Calculated properties

Q: What does SevenNet-l3i5 (machine-learned potential) give for Ni₂CeSiGe (I4mm, #107)?
A: The V/N is 16.1 Å³/atom.

Q: What does DFT-PBEsol give for a (010)-cut slab of VNb (slab thickness ca. 14 Å, Miller indices {110} in the underlying cubic lattice, W substitution at the outermost V positions)?
A: The vacuum work function is 4.76 eV.